First-principles data

Within RPBE on r2SCAN geometries, the W knock-on in tungsten disulfide (2H polytype, bonded to 6 S, 150-atom cell at 0 K, at r2SCAN+rVV10's lattice, kicked along [0.69 0.31 -1 -0.51], 31° from pointing at a bonded neighbour, on a line that passes 1.2 Å from the S atom 2.1 Å ahead, one trajectory after a recoil of 17.2 eV) (remark: not checked against measurements) is found to have a maximum potential energy along the trajectory relative to the perfect crystal of 14.11 eV. Within RPBE on r2SCAN geometries, the Al knock-on in aluminum antimonide (F-43m, cubic) (bonded to 4 Sb, 144-atom cell at 0 K, kicked about 3° off [110], 38° from pointing at a bonded neighbour, on a line that passes 0.2 Å from the Al atom 4.4 Å ahead, one trajectory after a recoil of 11.9 eV) (remark: not checked against measurements) is found to have a maximum potential energy along the trajectory relative to the perfect crystal of 8.71 eV. Within DFT (r2SCAN), the Ga knock-on in InGaAs2 (CuAu-ordered zinc blende structure, bonded to 4 As, 144-atom cell at 0 K, kicked along [0.79 -1 -0.08], 30° from pointing at a bonded neighbour, on a line that passes 0.6 Å from the Ga atom 4.1 Å ahead, one trajectory after a recoil of 13.1 eV) (remark: not checked against measurements) is found to have a maximum potential energy along the trajectory relative to the perfect crystal of 10.44 eV. Within r2SCAN molecular dynamics, a recoiling Al atom in AlN (P63mc) (wurtzite structure, bonded to 4 N, 192-atom cell at 0 K, kicked about 3° off [0001], 3° from pointing at a bonded neighbour, on a line that passes 0.1 Å from the N atom 1.9 Å ahead, one trajectory after a recoil of 106 eV) is found to have a potential energy increase ΔU with respect to the ideal lattice after 405.05 fs of 34.78 eV and a potential energy increase ΔU with respect to the ideal lattice after 608.88 fs of 26.93 eV. Within r2SCAN molecular dynamics, the N knock-on in silicon nitride (β-Si3N4 structure, on a threefold axis, bonded to 3 Si, 182-atom cell at 0 K, kicked about 3° off [10-10], 6° from pointing at a bonded neighbour, on a line that passes 0.2 Å from the Si atom 1.7 Å ahead, one trajectory after a recoil of 46.9 eV) is found to have a potential energy increase ΔU with respect to the ideal lattice after 2.66 fs of 18.18 eV, a potential energy increase ΔU with respect to the ideal lattice after 3.6 fs of 31.52 eV, a potential energy increase ΔU with respect to the ideal lattice after 5.36 fs of 18.58 eV, a potential energy increase ΔU with respect to the ideal lattice after 8.2 fs of 6.02 eV, a potential energy increase ΔU with respect to the ideal lattice after 12.1 fs of 10.65 eV and a potential energy increase ΔU with respect to the ideal lattice after 17.09 fs of 12.98 eV. The Sb knock-on in gallium antimonide (F-43m, cubic) (bonded to 4 Ga, 144-atom cell at 0 K, kicked along [1 0.08 0.09], 55° from pointing at a bonded neighbour, on a line that passes 1.6 Å from the Ga atom 4.8 Å ahead, one trajectory after a recoil of 13.1 eV) was studied in r2SCAN molecular dynamics, where its potential energy increase ΔU with respect to the ideal lattice after 866.12 fs equals 7.28 eV, its potential energy increase ΔU with respect to the ideal lattice after 1293.57 fs equals 4.08 eV and its potential energy increase ΔU with respect to the ideal lattice after 1938.57 fs equals 3.52 eV. Within PBEsol on r2SCAN geometries, the O knock-on in IGZO (layered, Ga/Zn-ordered structure, axes b < a < c, bonded to 3 In and 1 Zn, 182-atom cell at 0 K, kicked about 3° off [100], 60° from pointing at a bonded neighbour, on a line that passes 0.9 Å from the In atom 3.9 Å ahead, one trajectory after a recoil of 14.3 eV) (remark: not checked against measurements; may depend on the k-points and the cell's size) is found to have a maximum potential energy along the trajectory relative to the perfect crystal of 9.67 eV. A recoiling Mo atom in MoS2 (2H polytype, bonded to 6 S, 150-atom cell at 0 K, at r2SCAN+rVV10's lattice, kicked along [1 -0.71 -0.29 -0.73], 24° from pointing at a bonded neighbour, on a line that passes 1.0 Å from the S atom 2.2 Å ahead, one trajectory after a recoil of 20.6 eV) was studied in PBEsol on r2SCAN geometries (remark: not checked against measurements), where its maximum potential energy along the trajectory relative to the perfect crystal equals 15.86 eV. The Si knock-on in silica (α-quartz structure, bonded to 4 O, 180-atom cell at 0 K, kicked along [-0.41 0.18 0.24 -1], 51° from pointing at a bonded neighbour, on a line that passes 1.2 Å from the O atom 1.1 Å ahead, one trajectory after a recoil of 32.6 eV) was studied in HSE06 on r2SCAN geometries (remark: not checked against measurements), where its maximum potential energy along the trajectory relative to the perfect crystal equals 25.86 eV. The Te knock-on in antimony telluride (tetradymite structure, bonded to 6 Sb, 140-atom cell at 0 K, at r2SCAN+rVV10's lattice, kicked along [0.66 -1 0.34 -0.02], 48° from pointing at a bonded neighbour, on a line that passes 0.9 Å from the Te atom 4.2 Å ahead, one trajectory after a recoil of 15.7 eV) was studied in PBEsol on r2SCAN geometries (remark: not checked against measurements), where its maximum potential energy along the trajectory relative to the perfect crystal equals 10.36 eV. Within HSE06 on r2SCAN geometries, the Ga knock-on in gallium nitride (P6_3mc, hexagonal) (wurtzite structure, bonded to 4 N, 192-atom cell at 0 K, kicked along [-0.52 1 -0.48 0.13], 41° from pointing at a bonded neighbour, on a line that passes 0.5 Å from the Ga atom 3.2 Å ahead, one trajectory after a recoil of 46.9 eV) (remark: not checked against measurements) is found to have a maximum potential energy along the trajectory relative to the perfect crystal of 37.52 eV. The N knock-on in boron nitride (hexagonal BN structure, bonded to 3 B, 192-atom cell at 0 K, at r2SCAN+rVV10's lattice, kicked along [0.16 -1 0.84 0.47], 60° from pointing at a bonded neighbour, on a line that passes 1.0 Å from the N atom 4.2 Å ahead, one trajectory after a recoil of 24.8 eV) was studied in PBEsol on r2SCAN geometries (remark: not checked against measurements), where its maximum potential energy along the trajectory relative to the perfect crystal equals 18.24 eV.